formula & symmetry & case & theory & remark & result \\
\hline
TaTe2 & - & sheet, on the lattice of PtTe2 & r2SCAN meta-GGA & - & D(E) averaged from about 0.2 eV below to about 0.2 eV above E_F 0.777 states/eV per atom \\
CsCl-type CoSi & Pm-3m & - & DFT (PBEsol) & - & D(E) averaged from about 0.2 eV below to about 0.2 eV above E_F 0.911 states/eV per atom; average v_F 2.621 10⁵ m/s; spin polarization around the Fermi energy -51.99 %; largest local spin magnetic moment μ_spin 0.437 μ_B \\
tetragonal ScZnTlC2 & P-4m2 & - & DFT (PBE) & doubtful & D(E) averaged from about 0.2 eV below to about 0.2 eV above E_F 0.238 states/eV per atom \\
CsCl-type SiRu & - & - & DFT-LDA & doubtful & D(E) averaged from about 0.2 eV below to about 0.2 eV above E_F 0.116 states/eV per atom \\
trigonal Co3Ni4Cu3 & P3m1 & - & r2SCAN meta-GGA & - & D(E) averaged from about 0.2 eV below to about 0.2 eV above E_F 0.738 states/eV per atom; largest local spin magnetic moment μ_spin 2.021 μ_B \\
L11 PtPd & - & (0001) biaxial strain, ε = -1% & MS2 & - & D(E) averaged from about 0.2 eV below to about 0.2 eV above E_F 1.665 states/eV per atom; average v_F 3.682 10⁵ m/s; strain energy 3.661 meV per atom; mean biaxial stress (tension positive) -3.796 GPa \\
monoclinic InNbP2Cl2 & P2/m & at the lattice parameters of InNbP2Br2 & PBE+D3(BJ) & doubtful & D(E) averaged from about 0.2 eV below to about 0.2 eV above E_F 0.467 states/eV per atom \\
rhombohedral ordered Hf0.4Ti0.6N & R-3m & (0001) biaxial strain, ε = +2% & DFT (PBEsol) & - & D(E) averaged from about 0.2 eV below to about 0.2 eV above E_F 0.393 states/eV per atom \\